Computed values

Formula	Space group	Theory	Remark	Computed TASK band gap indirectness (E_dir − E_g) [eV]
orthorhombic YF3	Pnma	TASK	-	0.00
Lu2MoO6	C2/c	TASK	-	0.00
RaCaMgAs2	Cmc21	TASK	-	0.11
In2SnO4	Ama2	TASK	-	0.05
stannite-type Cu2ZnSiTe4	-	TASK	-	0.15
Er2O2Te	I4/mmm	TASK	4f levels left out	1.63
Mg4CdSe5	P3m1	TASK	-	0.00
Ba2AlSn2F11	P32	TASK	-	0.02
CsGaS2-mC16	C2/c	TASK	-	0.03
AgRhS2	R3m	TASK	-	0.15
TiSn4O10	P-1	TASK	-	0.21
AcN	P63mc	TASK	-	0.68
AgCd2InS4	Cm	TASK	-	0.00
CaHo2ZrN4	Fmm2	TASK	4f levels left out	0.00
K2CdGeS4	C2	TASK	-	0.27
I-Cu2WSe4	-	TASK	-	0.18
double perovskite Sr2CaWO6	P21/c	TASK	-	0.03
BaCdOTe	P63mc	TASK	-	0.00
SnS2	R-3m	TASK	-	0.20
zinc-blende MgS	-	TASK	-	0.45
Cs3Ag3P2	R-3m	TASK	-	0.18
CaNd2ZrN4	Fmm2	TASK	4f levels left out	0.00
Hg2BeTe3	Imm2	TASK	-	0.00
Y3GaS6	Cmc21	TASK	-	0.03
RbMgPO4	Pna21	TASK	-	0.00
Cu2InAlS4	I-4	TASK	-	0.00
CaAu2O4	I41/a	TASK	-	0.03
Mg2SnGeN4	Pc	TASK	-	0.00
Mg4CdS5	I-4m2	TASK	-	0.00
SnV4O12	C2	TASK	-	0.06
GeSbS	P-1	TASK	-	1.01
LiBC	P63/mmc	TASK	-	0.77